Computed values

The 193Ir Mössbauer spectrum of Y2Ni4IrGe3 [P-4m2, no. 115] was studied in DFT (r2SCAN), where its quadrupole splitting (QS) at the Ir site equals -1.22 mm/s, its main component Vzz of the EFG tensor at Ir equals -7.94 ×10²¹ V/m² and its (Vxx − Vyy)/Vzz at the Ir site equals 0.00. Within DFT (r2SCAN), the 193Ir Mössbauer spectrum of VMoNiIr [Pmmm, no. 47] is found to have a quadrupole splitting (QS) at the Ir site of 1.18 mm/s, a main component Vzz of the EFG tensor at Ir of 6.61 ×10²¹ V/m² and a (Vxx − Vyy)/Vzz at the Ir site of 1. Within DFT (r2SCAN), the 193Ir Mössbauer spectrum of Y2IrAs [Amm2, no. 38] is found to have a quadrupole splitting (QS) at the Ir site of 3.78 mm/s, a main component Vzz of the EFG tensor at Ir of 24.3 ×10²¹ V/m² and a (Vxx − Vyy)/Vzz at the Ir site of 0.21. Within DFT (r2SCAN), the 193Ir Mössbauer spectrum of LaNiIrSn2 [P4/nmm, no. 129] is found to have a quadrupole splitting (QS) at the Ir site of -0.56 mm/s, a main component Vzz of the EFG tensor at Ir of -3.61 ×10²¹ V/m² and a (Vxx − Vyy)/Vzz at the Ir site of 0.00. The 197Au Mössbauer spectrum of Sr6PtAu2 [Pnnm, no. 58] was studied in DFT (r2SCAN), where its quadrupole splitting (QS) at the Au site equals 0.50 mm/s, its main component Vzz of the EFG tensor at Au equals 4.59 ×10²¹ V/m² and its (Vxx − Vyy)/Vzz at the Au site equals 0.47. Within DFT (r2SCAN), the 197Au Mössbauer spectrum of CuAuSi [Fmmm, no. 69] is found to have a quadrupole splitting (QS) at the Au site of 2.87 mm/s, a main component Vzz of the EFG tensor at Au of 27.0 ×10²¹ V/m² and a (Vxx − Vyy)/Vzz at the Au site of 0.17. Within DFT (r2SCAN), the 193Ir Mössbauer spectrum of Ti2Ni2RhIrGa2 [P-4m2, no. 115] is found to have a quadrupole splitting (QS) at the Ir site of 0.12 mm/s, a main component Vzz of the EFG tensor at Ir of 0.73 ×10²¹ V/m² and a (Vxx − Vyy)/Vzz at the Ir site of 0.80. The 197Au Mössbauer spectrum of Ca3Au2Ge4 [C2/m] was studied in DFT (r2SCAN), where its quadrupole splitting (QS) at the Au site equals 3.39 mm/s, its main component Vzz of the EFG tensor at Au equals 32.0 ×10²¹ V/m² and its (Vxx − Vyy)/Vzz at the Au site equals 0.06. The 193Ir Mössbauer spectrum of ScRhIrSn [I-4m2, no. 119] was studied in DFT (r2SCAN), where its quadrupole splitting (QS) at the Ir site equals 1.22 mm/s, its main component Vzz of the EFG tensor at Ir equals 7.93 ×10²¹ V/m² and its (Vxx − Vyy)/Vzz at the Ir site equals 0.00. The 197Au Mössbauer spectrum of CuAuZn3 [P2_1/m, no. 11] was studied in DFT (r2SCAN), where its quadrupole splitting (QS) at the Au site equals 1.53 mm/s, its main component Vzz of the EFG tensor at Au equals 13.8 ×10²¹ V/m² and its (Vxx − Vyy)/Vzz at the Au site equals 0.55. The 193Ir Mössbauer spectrum of BiIrF8 [P21/m] was studied in r2SCAN+rVV10, where its quadrupole splitting (QS) at the Ir site equals 5.19 mm/s, its main component Vzz of the EFG tensor at Ir equals 33.7 ×10²¹ V/m² and its (Vxx − Vyy)/Vzz at the Ir site equals 0.03. The 197Au Mössbauer spectrum of Rh2Au2Zn3 [R-3m, no. 166] was studied in DFT (r2SCAN), where its quadrupole splitting (QS) at the Au site equals 0.09 mm/s, its main component Vzz of the EFG tensor at Au equals 0.84 ×10²¹ V/m² and its (Vxx − Vyy)/Vzz at the Au site equals 0.00. The 193Ir Mössbauer spectrum of Co5Ir [P-62m] was studied in DFT (r2SCAN), where its quadrupole splitting (QS) at the Ir site equals -0.14 mm/s, its main component Vzz of the EFG tensor at Ir equals -0.91 ×10²¹ V/m² and its (Vxx − Vyy)/Vzz at the Ir site equals 0.00. The 197Au Mössbauer spectrum of Au2ZnGa2 [P-3m1] was studied in DFT (r2SCAN), where its quadrupole splitting (QS) at the Au site equals 0.46 mm/s, its main component Vzz of the EFG tensor at Au equals 4.32 ×10²¹ V/m² and its (Vxx − Vyy)/Vzz at the Au site equals 0.00. Within DFT (r2SCAN), the 193Ir Mössbauer spectrum of Zr6IrAs2 [P-62m, no. 189] is found to have a quadrupole splitting (QS) at the Ir site of 6.43 mm/s, a main component Vzz of the EFG tensor at Ir of 41.7 ×10²¹ V/m² and a (Vxx − Vyy)/Vzz at the Ir site of 0.00. Within DFT (r2SCAN), the 193Ir Mössbauer spectrum of Sr3IrAu [C2/m, no. 12] is found to have a quadrupole splitting (QS) at the Ir site of 0.96 mm/s, a main component Vzz of the EFG tensor at Ir of 5.72 ×10²¹ V/m² and a (Vxx − Vyy)/Vzz at the Ir site of 0.76.